DFT results

When AlN (-0.8% biaxial strain parallel to (10-10)) is calculated with GLLB-SC, the theoretical smallest direct gap is 6.870 eV. In experiments on unstrained AlN (2H, P63mc), the band gap is 6.2 eV (300 K).